First-principles data

crystal  space group  system  functional  remark  E_form [eV]
GeSi9C2  Pmm2  neutral Si vacancy (site 9 of 9), 48-atom cell, from the pure elements  HSE06  doubtful: it includes the strain energy of another functional's geometry  1.57